Calculated properties

crystal & functional & Al-Si internuclear distance to the outgoing ligand in the undissociated reactant [Å] & total bond order to the leaving ligand (Wiberg-Mayer analysis) & reciprocal of the compliance constant of the bond that breaks [N/m] & q_Bader(LG), reactant (LG = leaving group) [e] & electronic dissociation energy to frozen fragments [kJ/mol] \\
\hline
gas-phase reaction AlMe2(SiCl3) → AlMe2 + SiCl3 & PBE0-D3(BJ) & 2.465 & 0.83 & 128 & -0.74 & 310 \\